According to HISS, (Al_Ga + F) near the a-SiO2/a-InGaZnO4 interface (model 2) (4.1 Å into the amorphous InGaZnO4 from interface 1) (remark: one site in one model; a metastable level in HSE06; the glass itself may hold the carrier; includes a wider rearrangement of the stack; the same calculation in HSE06 missed its lab check) has a (0/-1) charge transition level above the a-InGaZnO4 VBM of 0.93 eV. At the DFT-HSE06 level, complex of one oxygen vacancy and 2 hydrogen atoms near the a-Al2O3/a-InGaZnO4 interface (2.0 Å into the amorphous Al2O3 from interface 1) (remark: one site in one model; one charge is only metastable; the passivant doesn't stay bonded at the defect; includes a wider rearrangement of the stack; an unsure charge correction; its depth differs with its charge; this method missed its lab check) shows a (+4/+2) charge transition level above the a-InGaZnO4 VBM of 2.72 eV.